r2SCAN meta-GGA gives CaO (P6₃/mmc, No. 194) a density of 3.36 g/cm³, an energy above competing phases of 85 meV/atom and a cohesive energy of 5.60 eV/atom. Experiment gives CaO (Fm-3m) a cohesive energy of 5.5 eV per atom (from formation heats). Experiment gives CaO (cubic, Fm-3m) a density of 3.34 g/cm³ (298 K).
r²SCAN+rVV10 gives PbLa3Sb4Se4S8 (Pm) a density of 5.62 g/cm³, an energy above competing phases of 73 meV/atom, a cohesive energy of 4.23 eV/atom and a states at Fermi level of 0.17 per eV per atom.
r²SCAN+U gives KFeO₂ (C2/c, No. 15) a density of 2.98 g/cm³ and an energy above competing phases of 174 meV/atom.
r2SCAN meta-GGA predicts that YMgScO4 (Pnma) has a density of 4.66 g/cm³, an energy above competing phases of 78 meV/atom and a cohesive energy of 6.57 eV/atom.
r2SCAN meta-GGA predicts that HfNb₃S₆ (P6₃22, No. 182) has a density of 5.74 g/cm³, an energy above competing phases of 23 meV/atom, a cohesive energy of 5.77 eV/atom and a states at Fermi level of 0.37 per eV per atom.
r²SCAN+rVV10 predicts that CuAl₅Te₄S₄ (P1, No. 1) has a density of 3.96 g/cm³, an energy above competing phases of 76 meV/atom and a cohesive energy of 3.99 eV/atom.
r2SCAN meta-GGA predicts that CuTaS₃ (Pnma, No. 62) has a density of 5.68 g/cm³, an energy above competing phases of -42 meV/atom and a cohesive energy of 5.06 eV/atom.
r2SCAN meta-GGA gives Ti₄Ta₂Sn₃C₄ (P-6m2, No. 187) a density of 8.46 g/cm³, an energy above competing phases of 7 meV/atom, a cohesive energy of 6.49 eV/atom and a states at Fermi level of 0.38 per eV per atom.
r²SCANh gives In₁₄CrGe₆S₂₈ (P1, No. 1) a density of 4.32 g/cm³ and an energy above competing phases of 86 meV/atom.
r²SCAN+rVV10 gives HgZnGa2As2Se2 (Pm) a density of 6.20 g/cm³, an energy above competing phases of 30 meV/atom and a cohesive energy of 2.98 eV/atom.
r2SCAN meta-GGA gives YPdHgTe (Cmcm, No. 63) (spin polarization neglected) a density of 9.33 g/cm³, a cohesive energy of 3.58 eV/atom and a states at Fermi level of 0.47 per eV per atom.
r²SCAN+rVV10 gives Ge₂Se₃S (C2, No. 5) a density of 4.39 g/cm³, an energy above competing phases of -1 meV/atom and a cohesive energy of 3.53 eV/atom.